First-principles data

| compound | symmetry | case | functional | remark | result | experimental value |
|---|---|---|---|---|---|---|
| AlGaIn2O6 | P-6m2 | - | r2SCAN meta-GGA | - | m_e* 0.26 m0 | - |
| ordered Zr0.2Ti0.8N | Immm | at 1.5 GPa | GGA-PBEsol | - | lattice parameter along the a axis 3.017 Å; b 4.287 Å; c lattice constant 15.14 Å; density 5.982 g cm⁻³; mean nearest-neighbor separation 2.105 Å; minimum first-shell coordination distance d_min of Ti 2.092 Å | - |
| rock-salt lead telluride | - | - | GGA-PBEsol | doubtful | average high-frequency dielectric constant 30.33; zero-frequency electronic refractive index (directional average) 5.507 | electronic permittivity 32.8 (NaCl type, 300 K), refractive index 5.48 (at 18520 nm) |
| gallium selenide (GaSe) | - | ultrathin sheet, +1.6% biaxial strain in its plane | PBE0@PBE | - | ionization potential 6.61 eV | - |
| Ge3Si | P63mc | - | GGA-PBEsol | - | cell volume per atom 22.2 Å3/atom | - |
| L10 AgAu | P4/mmm | - | GGA-PBE | - | cell volume per atom 17.8 Å3/atom | - |
| ordered AuIn1.5Al0.5 | Cmmm | - | GGA-PBEsol | doubtful | density of electronic states g(E) within roughly 0.4 eV on either side of the Fermi level 0.299 states/eV per atom | - |
| NbAlPb2O6 | P4/mmm | - | GGA-PBEsol | - | cell volume per atom 12.1 Å3/atom | - |
| antimony oxybromide (SbOBr) | - | ultrathin sheet | DFT-LDA | - | conduction band minimum below the vacuum level 5.51 eV | - |
| Al2MgCGe | P3m1 | +1.2% uniaxial strain along [0001] | WC | - | density of electronic states g(E) within roughly 0.2 eV on either side of the Fermi level 0.178 states/eV per atom | - |
| VNbRu2N4 | Cm | +2.4% biaxial strain in the (001) plane | r2SCAN meta-GGA | - | cell volume per atom 10.1 Å3/atom | - |
| Fe4AsPCl2 | P4mm | no spin | PBE+D3(BJ) | - | density of electronic states g(E) within roughly 0.4 eV on either side of the Fermi level 0.791 states/eV per atom | - |